Formula & Space group & Theory & Inverse range of the screening [Å⁻¹] \\
\hline
zinc beryllium sulfide ZnBeS2 & R3m & a fit to the RPA's screening (on r2SCAN's bands) & 1.31 \\
AgBiO2 & P21/m & a fit to the RPA's screening (on r2SCAN's bands) & 1.30 \\
elpasolite Rb2NaAlF6 & - & a fit to the RPA's screening (on r2SCAN's bands) & 1.48 \\
double perovskite Ca3WO6 & - & a fit to the RPA's screening (on r2SCAN's bands) & 1.41 \\
Sr(N3)2 & Fddd & a fit to the RPA's screening (on r2SCAN's bands) & 1.34 \\
copper cadmium gallium telluride CuCd2GaTe4 & I-4 & a fit to the RPA's screening (on r2SCAN's bands) & 1.15 \\
AlSiCN & P3m1 & a fit to the RPA's screening (on r2SCAN's bands) & 1.40 \\
zinc beryllium telluride Zn3BeTe4 & I-42m & a fit to the RPA's screening (on r2SCAN's bands) & 1.18 \\
CaFe2O4-type SrIn2O4 & - & a fit to the RPA's screening (on r2SCAN's bands) & 1.42 \\
Bi2Si3O9 & P63/m & a fit to the RPA's screening (on r2SCAN's bands) & 1.33 \\
BiBO3 & P21/c & a fit to the RPA's screening (on r2SCAN's bands) & 1.33 \\
Zr2(PO4)2(SO4) & Pc & a fit to the RPA's screening (on r2SCAN's bands) & 1.30 \\
gamma-InSe & - & a fit to the RPA's screening (on r2SCAN's bands) & 1.16 \\
chalcopyrite CuAlSe2 & I-42d & a fit to the RPA's screening (on r2SCAN's bands) & 1.22 \\
Cu2MgSiTe4 & I-42m & a fit to the RPA's screening (on r2SCAN's bands) & 1.17 \\
mullite-type Al5O6(BO3) & - & a fit to the RPA's screening (on r2SCAN's bands) & 1.40 \\
MgCd7Te8 & F-43m & a fit to the RPA's screening (on r2SCAN's bands) & 1.12 \\
ZnAlON & P3m1 & a fit to the RPA's screening (on r2SCAN's bands) & 1.41 \\
MgAl2O4 spinel & Fd-3m & a fit to the RPA's screening (on r2SCAN's bands) & 1.47 \\
Ga4SnSb2Se & I-4 & a fit to the RPA's screening (on r2SCAN's bands) & 1.14 \\
Ga2TeS2 & I41md & a fit to the RPA's screening (on r2SCAN's bands) & 1.20 \\
SrPbTeO6 & P312 & a fit to the RPA's screening (on r2SCAN's bands) & 1.35 \\
BiAl(BO3)2 & C2 & a fit to the RPA's screening (on r2SCAN's bands) & 1.32 \\
Ag2HgSiS4 & I-42m & a fit to the RPA's screening (on r2SCAN's bands) & 1.26 \\